Computed values

G0W0+BSE run on Al2MgO4 (R3m, rhombohedral) finished: refractive index n at 589 nm with electron-hole interaction = 1.714; vs measured: Al2MgO4 (Fd-3m): refractive index = 1.72 (mean index)
DFT-PBEsol run on (010)-oriented AgRuO4 surface (P-1, triclinic), 4.8 Å thick film finished: workfunction = 5.49 eV
DFT-HSE06 run on Ag4BiSb (F-43m), neutral Bi-on-Sb antisite, 48-atom cell (remark: doubtful) finished: DOS near E_F (about ±0.4 eV) = 0.351 states/eV per atom
DFT-PBEsol run on Pb2Ge5Se5Te2 (Imm2, orthorhombic) finished: calculated band gap E_g = 0.00 eV